HSE06 + spin-orbit coupling predicts that electrons in CoPS (Pbca) has a 300 K Seebeck coefficient when doped to 1e+18 carriers per cubic centimeter of -564 μV/K, a 300 K Seebeck coefficient when doped to 1e+19 carriers per cubic centimeter of -367 μV/K, a 300 K Seebeck coefficient when doped to 1e+20 carriers per cubic centimeter of -182 μV/K and a 300 K Seebeck coefficient when doped to 1e+21 carriers per cubic centimeter of -108 μV/K.
r²SCAN + spin-orbit coupling gives n-type carriers in cubic barium bismuthate (Fm-3m) (remark: The undoped crystal's own electrons and holes change the coefficient by 10 μV/K or more up to 10²⁰ per cm³ at 300 K, up to 10²⁰ at 600 K and up to 10²⁰ at 900 K, and the second set's often at heavier doping and lower temperature too. Those values, of which some even have their sign reversed, hang on the overlap, and on giving electrons and holes the same relaxation time. r2SCAN can close a real gap. HSE06 gives these bands a gap of 0.26 eV) a 300 K Seebeck coefficient when doped to 1e+18 carriers per cubic centimeter of 15 μV/K, a 300 K Seebeck coefficient when doped to 1e+19 carriers per cubic centimeter of 9 μV/K, a 300 K Seebeck coefficient when doped to 1e+20 carriers per cubic centimeter of -46 μV/K and a 300 K Seebeck coefficient when doped to 1e+21 carriers per cubic centimeter of -18 μV/K.
HSE06 + spin-orbit coupling predicts that n-type carriers in BiB2O4F (P3_2) has a 300 K Seebeck coefficient when doped to 1e+18 carriers per cubic centimeter of -685 μV/K, a 300 K Seebeck coefficient when doped to 1e+19 carriers per cubic centimeter of -487 μV/K, a 300 K Seebeck coefficient when doped to 1e+20 carriers per cubic centimeter of -289 μV/K and a 300 K Seebeck coefficient when doped to 1e+21 carriers per cubic centimeter of -97 μV/K.
r²SCAN + spin-orbit coupling predicts that electrons in KAs4O6(N3) (P6/mmm) has a 300 K Seebeck coefficient when doped to 1e+18 carriers per cubic centimeter of -401 μV/K, a 300 K Seebeck coefficient when doped to 1e+19 carriers per cubic centimeter of -211 μV/K, a 300 K Seebeck coefficient when doped to 1e+20 carriers per cubic centimeter of -64 μV/K and a 300 K Seebeck coefficient when doped to 1e+21 carriers per cubic centimeter of -54 μV/K.
HSE06 + spin-orbit coupling predicts that n-type carriers in Sc2Sr2O5 (P4/mmm) has a 300 K Seebeck coefficient when doped to 1e+18 carriers per cubic centimeter of -459 μV/K, a 300 K Seebeck coefficient when doped to 1e+19 carriers per cubic centimeter of -265 μV/K, a 300 K Seebeck coefficient when doped to 1e+20 carriers per cubic centimeter of -100 μV/K and a 300 K Seebeck coefficient when doped to 1e+21 carriers per cubic centimeter of -24 μV/K.
r²SCAN + spin-orbit coupling predicts that p-type conduction in ordered BeGe0.5Si0.5P2 (I-4) has a 300 K Seebeck coefficient when doped to 1e+18 carriers per cubic centimeter of 515 μV/K, a 300 K Seebeck coefficient when doped to 1e+19 carriers per cubic centimeter of 323 μV/K, a 300 K Seebeck coefficient when doped to 1e+20 carriers per cubic centimeter of 156 μV/K and a 300 K Seebeck coefficient when doped to 1e+21 carriers per cubic centimeter of 44 μV/K.
HSE06 + spin-orbit coupling gives n-type carriers in YLiSiO4 (P2_1/c) a 300 K Seebeck coefficient when doped to 1e+18 carriers per cubic centimeter of -422 μV/K, a 300 K Seebeck coefficient when doped to 1e+19 carriers per cubic centimeter of -230 μV/K and a 300 K Seebeck coefficient when doped to 1e+20 carriers per cubic centimeter of -79 μV/K.
HSE06 + spin-orbit coupling predicts that p-type conduction in silver arsenate (C2/c) has a 300 K Seebeck coefficient when doped to 1e+18 carriers per cubic centimeter of 625 μV/K, a 300 K Seebeck coefficient when doped to 1e+19 carriers per cubic centimeter of 428 μV/K, a 300 K Seebeck coefficient when doped to 1e+20 carriers per cubic centimeter of 237 μV/K and a 300 K Seebeck coefficient when doped to 1e+21 carriers per cubic centimeter of 81 μV/K.
r²SCAN + spin-orbit coupling gives p-type conduction in AgCsCl3 (I4/mmm) (remark: The undoped crystal's own electrons and holes change the coefficient by 10 μV/K or more up to 10²¹ per cm³ at 300 K, up to 10²¹ at 600 K and up to 10²¹ at 900 K, and the second set's often at heavier doping and lower temperature too. Those values, of which some even have their sign reversed, hang on the overlap, and on giving electrons and holes the same relaxation time. r2SCAN can close a real gap. HSE06 gives these bands no gap) a 300 K Seebeck coefficient when doped to 1e+18 carriers per cubic centimeter of -9 μV/K, a 300 K Seebeck coefficient when doped to 1e+19 carriers per cubic centimeter of -8 μV/K, a 300 K Seebeck coefficient when doped to 1e+20 carriers per cubic centimeter of -8 μV/K and a 300 K Seebeck coefficient when doped to 1e+21 carriers per cubic centimeter of 3 μV/K.
r²SCAN + spin-orbit coupling predicts that holes in G-La2Si2O7 (P21/c) (remark: The holes are so heavy that they may hop rather than move in bands, which the calculation assumes) has a 300 K Seebeck coefficient when doped to 1e+18 carriers per cubic centimeter of 748 μV/K, a 300 K Seebeck coefficient when doped to 1e+19 carriers per cubic centimeter of 549 μV/K, a 300 K Seebeck coefficient when doped to 1e+20 carriers per cubic centimeter of 351 μV/K and a 300 K Seebeck coefficient when doped to 1e+21 carriers per cubic centimeter of 149 μV/K.
r²SCAN + spin-orbit coupling predicts that p-type conduction in TiBa2Se2S2 (I4/mmm) (remark: The undoped crystal's own electrons and holes change the coefficient by 10 μV/K or more up to 10²⁰ per cm³ at 300 K, up to 10²⁰ at 600 K and up to 10²¹ at 900 K, and the second set's often at heavier doping and lower temperature too. Those values, of which some even have their sign reversed, hang on the gap, and on giving electrons and holes the same relaxation time. r2SCAN can close a real gap. HSE06 gives these bands a gap of 0.36 eV) has a 300 K Seebeck coefficient when doped to 1e+18 carriers per cubic centimeter of -65 μV/K, a 300 K Seebeck coefficient when doped to 1e+19 carriers per cubic centimeter of -37 μV/K, a 300 K Seebeck coefficient when doped to 1e+20 carriers per cubic centimeter of 98 μV/K and a 300 K Seebeck coefficient when doped to 1e+21 carriers per cubic centimeter of 78 μV/K.
r²SCAN + spin-orbit coupling gives n-type carriers in Y15LaO24 (C2) a 300 K Seebeck coefficient when doped to 1e+18 carriers per cubic centimeter of -424 μV/K, a 300 K Seebeck coefficient when doped to 1e+19 carriers per cubic centimeter of -232 μV/K, a 300 K Seebeck coefficient when doped to 1e+20 carriers per cubic centimeter of -80 μV/K and a 300 K Seebeck coefficient when doped to 1e+21 carriers per cubic centimeter of -4 μV/K.
r²SCAN + spin-orbit coupling gives n-type carriers in hafnium trisulfide (P2_1/m) a 300 K Seebeck coefficient when doped to 1e+18 carriers per cubic centimeter of -524 μV/K, a 300 K Seebeck coefficient when doped to 1e+19 carriers per cubic centimeter of -327 μV/K, a 300 K Seebeck coefficient when doped to 1e+20 carriers per cubic centimeter of -139 μV/K and a 300 K Seebeck coefficient when doped to 1e+21 carriers per cubic centimeter of -49 μV/K.
HSE06 + spin-orbit coupling predicts that n-type carriers in Ti2GeO6 (Ibam) has a 300 K Seebeck coefficient when doped to 1e+18 carriers per cubic centimeter of -615 μV/K, a 300 K Seebeck coefficient when doped to 1e+19 carriers per cubic centimeter of -418 μV/K, a 300 K Seebeck coefficient when doped to 1e+20 carriers per cubic centimeter of -229 μV/K and a 300 K Seebeck coefficient when doped to 1e+21 carriers per cubic centimeter of -105 μV/K.
r²SCAN + spin-orbit coupling gives n-type carriers in Au2CaGeSe4 (I222) a 300 K Seebeck coefficient when doped to 1e+18 carriers per cubic centimeter of -449 μV/K, a 300 K Seebeck coefficient when doped to 1e+19 carriers per cubic centimeter of -255 μV/K, a 300 K Seebeck coefficient when doped to 1e+20 carriers per cubic centimeter of -94 μV/K and a 300 K Seebeck coefficient when doped to 1e+21 carriers per cubic centimeter of -32 μV/K.
r²SCAN + spin-orbit coupling gives p-type conduction in GaBaAsO (P6_3mc) a 300 K Seebeck coefficient when doped to 1e+18 carriers per cubic centimeter of 392 μV/K, a 300 K Seebeck coefficient when doped to 1e+19 carriers per cubic centimeter of 208 μV/K, a 300 K Seebeck coefficient when doped to 1e+20 carriers per cubic centimeter of 97 μV/K and a 300 K Seebeck coefficient when doped to 1e+21 carriers per cubic centimeter of 44 μV/K.
HSE06 + spin-orbit coupling gives n-type carriers in ZrBaGe2O7 (C2) a 300 K Seebeck coefficient when doped to 1e+18 carriers per cubic centimeter of -401 μV/K, a 300 K Seebeck coefficient when doped to 1e+19 carriers per cubic centimeter of -211 μV/K and a 300 K Seebeck coefficient when doped to 1e+20 carriers per cubic centimeter of -68 μV/K.
r²SCAN + spin-orbit coupling predicts that p-type conduction in ordered Mg0.5Hg0.5Se (Pmn2_1) (remark: The undoped crystal's own electrons and holes change the coefficient by 10 μV/K or more up to 10¹⁸ per cm³ at 900 K, and the second set's often at heavier doping and lower temperature too. Those values hang on the gap, and on giving electrons and holes the same relaxation time. r2SCAN usually makes a gap too narrow. HSE06 gives these bands a gap of 1.28 eV) has a 300 K Seebeck coefficient when doped to 1e+18 carriers per cubic centimeter of 448 μV/K, a 300 K Seebeck coefficient when doped to 1e+19 carriers per cubic centimeter of 257 μV/K, a 300 K Seebeck coefficient when doped to 1e+20 carriers per cubic centimeter of 107 μV/K and a 300 K Seebeck coefficient when doped to 1e+21 carriers per cubic centimeter of 35 μV/K.
HSE06 + spin-orbit coupling gives electrons in MgZnS2 (Cm) a 300 K Seebeck coefficient when doped to 1e+18 carriers per cubic centimeter of -309 μV/K, a 300 K Seebeck coefficient when doped to 1e+19 carriers per cubic centimeter of -132 μV/K and a 300 K Seebeck coefficient when doped to 1e+20 carriers per cubic centimeter of -35 μV/K.
r²SCAN + spin-orbit coupling gives n-type carriers in Zn2CuCa2P3 (P6_3/mmc) (remark: The undoped crystal's own electrons and holes change the coefficient by 10 μV/K or more up to 10¹⁹ per cm³ at 600 K and up to 10²⁰ at 900 K, and the second set's often at heavier doping and lower temperature too. Those values, of which some even have their sign reversed, hang on the gap, and on giving electrons and holes the same relaxation time. r2SCAN usually makes a gap too narrow. HSE06 gives these bands a gap of 0.88 eV) a 300 K Seebeck coefficient when doped to 1e+18 carriers per cubic centimeter of -567 μV/K, a 300 K Seebeck coefficient when doped to 1e+19 carriers per cubic centimeter of -371 μV/K, a 300 K Seebeck coefficient when doped to 1e+20 carriers per cubic centimeter of -194 μV/K and a 300 K Seebeck coefficient when doped to 1e+21 carriers per cubic centimeter of -65 μV/K.
r²SCAN + spin-orbit coupling gives n-type carriers in NbYSrBaO6 (P-1) a 300 K Seebeck coefficient when doped to 1e+18 carriers per cubic centimeter of -626 μV/K, a 300 K Seebeck coefficient when doped to 1e+19 carriers per cubic centimeter of -429 μV/K, a 300 K Seebeck coefficient when doped to 1e+20 carriers per cubic centimeter of -238 μV/K and a 300 K Seebeck coefficient when doped to 1e+21 carriers per cubic centimeter of -87 μV/K.
r²SCAN + spin-orbit coupling gives electrons in Ta2O5 (Pbam) a 300 K Seebeck coefficient when doped to 1e+18 carriers per cubic centimeter of -511 μV/K, a 300 K Seebeck coefficient when doped to 1e+19 carriers per cubic centimeter of -315 μV/K, a 300 K Seebeck coefficient when doped to 1e+20 carriers per cubic centimeter of -139 μV/K and a 300 K Seebeck coefficient when doped to 1e+21 carriers per cubic centimeter of -53 μV/K.
HSE06 + spin-orbit coupling predicts that n-type carriers in WCaSr2O6 (I4/m) has a 300 K Seebeck coefficient when doped to 1e+18 carriers per cubic centimeter of -595 μV/K, a 300 K Seebeck coefficient when doped to 1e+19 carriers per cubic centimeter of -398 μV/K, a 300 K Seebeck coefficient when doped to 1e+20 carriers per cubic centimeter of -210 μV/K and a 300 K Seebeck coefficient when doped to 1e+21 carriers per cubic centimeter of -78 μV/K.
r²SCAN + spin-orbit coupling gives p-type conduction in ZnBaOTe (P6_3mc) a 300 K Seebeck coefficient when doped to 1e+18 carriers per cubic centimeter of 430 μV/K, a 300 K Seebeck coefficient when doped to 1e+19 carriers per cubic centimeter of 238 μV/K, a 300 K Seebeck coefficient when doped to 1e+20 carriers per cubic centimeter of 89 μV/K and a 300 K Seebeck coefficient when doped to 1e+21 carriers per cubic centimeter of 25 μV/K.